Simulation summary

HSE06 run on Ba5Bi2OSe [P4/mmm], in the Ba5Bi2OTe lattice (remark: without LO-TO splitting) finished: highest zone-center phonon = 190 cm-1